Computed values

hybrid DFT (HSE06) gives the strontium calcium mercury arsenide SrCaHgAs₂ [Cmc2₁, orthorhombic] a calculated smallest direct gap of 0.78 eV, a bandgap calculated with spin–orbit coupling (SOC) of 0.73 eV and a calculated min. direct gap (incl. SOC) of 0.73 eV.
r2SCAN+rVV10 predicts that Ga₂TeSeS [Cc, monoclinic] has a calculated smallest direct gap of 0.75 eV and a bandgap calculated with spin–orbit coupling (SOC) of 0.70 eV.
hybrid DFT (HSE06) predicts that the barium aluminum telluride BaAl₄Te₇ [Pmn2₁, orthorhombic] has a calculated smallest direct gap of 2.21 eV, a bandgap calculated with spin–orbit coupling (SOC) of 2.01 eV and a calculated min. direct gap (incl. SOC) of 2.01 eV.
hybrid DFT (HSE06) predicts that chromium antimonate [P2₁/c, monoclinic] has a calculated smallest direct gap of 3.98 eV and a bandgap calculated with spin–orbit coupling (SOC) of 3.66 eV.